Ag2MgSiTe4 (space group I-4) was studied in EV93, where its electron effective mass m* equals 0.17 m_0.
Y2SSe2 (space group R-3m) was studied in DFT-LDA, where its electron effective mass m* equals 0.47 m_0.
LaSO3Cl (space group P21/m) was studied in DFT-LDA (remark: doubtful), where its electron effective mass m* equals 1.31 m_0.
Within rVV10, HfZr2S2Se4 (space group P3m1) is found to have an electron effective mass m* of 0.52 m_0.
Within HISS, TiZn2GeO6 (space group R3) is found to have an electron effective mass m* of 1.51 m_0.
Within GGA-PBEsol, AgCsSe (space group P63/mmc) (remark: doubtful: the gap is so narrow that the bands may be inverted) is found to have an electron effective mass m* of 0.05 m_0.
CuTlS (space group P4/nmm) was studied in r2SCAN+rVV10 (remark: doubtful: the gap is so narrow that the bands may be inverted), where its electron effective mass m* equals 0.32 m_0.
Within MS-PBEl, IrKRb2Br6 (space group Fm-3m) is found to have an electron effective mass m* of 0.69 m_0.
K2LiIrCl6 (space group I4/m) was studied in GGA-PBEsol, where its electron effective mass m* equals 1.19 m_0.
Within LAK, Al2CuAuO4 (space group P-6m2) is found to have an electron effective mass m* of 0.75 m_0.
Within r²SCAN, RbCsSbF5 (space group Amm2) is found to have an electron effective mass m* of 1.17 m_0.
CsRbZn2Sb2 (space group P-3m1) was studied in HSE, where its electron effective mass m* equals 0.10 m_0.